DFT results

## GeSe, sheet, -2% biaxial strain in its plane
LDA results
ionization energy: 4.02 eV

## SnSSe, sheet, +1.2% biaxial strain in its plane
r2SCAN results
remark: doubtful
ionization energy: 6.54 eV

## TiSSe, sheet, on the lattice of HfSSe
rSCAN results
remark: doubtful
ionization energy: 6.08 eV

## PtSe2, sheet
PBEsol results
ionization energy: 5.73 eV

## TiHf3S8, sheet, -2% biaxial strain in its plane
r2SCAN results
ionization energy: 6.40 eV

## Pb2Sn2S3Te, sheet
LDA results
remark: doubtful
ionization energy: 3.48 eV

## As2Te2Se, sheet
PBEsol results
ionization energy: 4.96 eV

## BiSbTe3, sheet
HSE06@PBE results
ionization energy: 5.24 eV

## ZrHfO3Te, sheet, +2% uniaxial strain along a shortest lattice vector
HSE06@PBE results
remark: doubtful
ionization energy: 5.02 eV

## Bi3SbTe6, sheet
HSE06 results
ionization energy: 5.57 eV

## Bi3AsSe3Te3, sheet
WC results
ionization energy: 5.43 eV

## WSe2, sheet
HSE06 results
ionization energy: 5.48 eV